Computed values

Crystal & Space group & Case & Functional & Remark & Result \\
\hline
cubic CsKAgGaF$_6$ & #216 & Ba replacing Cs (Ba$_{Cs}$), sublattice concentration 1/4 & PBE & doubtful: the k-mesh, or the interpolation on it, may be too coarse & cell spin magnetic moment 0.243 μ_B; maximum site-projected spin moment 0.011 μ_B \\
B20 rhodium silicide(001) & - & 7.1 Å thick & PBE & - & mean nearest-neighbour (NN) spacing 2.436 angstrom; slab thickness between the outermost nuclei 5.360 angstrom; minimum interatomic distance 2.419 angstrom \\
monoclinic ordered W$_{0.5}$Mo$_{0.5}$S$_{1.5}$Se$_{0.5}$ & #8 & Re replacing Mo (Re$_{Mo}$) (next to 5 S and 1 Se), sublattice concentration 1/4 & r2SCAN+rVV10 & doubtful: it includes the strain energy of another functional's geometry & ΔE$_{sub}$ 1.93 eV \\
Zn2Cd2S2SeTe & Pm & - & r²SCAN & - & lattice constant a 6.842 angstrom; cell length b 4.112 angstrom; c lattice constant 7.218 angstrom; calculated density 5.122 g cm⁻³; mean nearest-neighbour (NN) spacing 2.459 angstrom; average distance between Cd and its 4 nearest neighbours 2.641 angstrom \\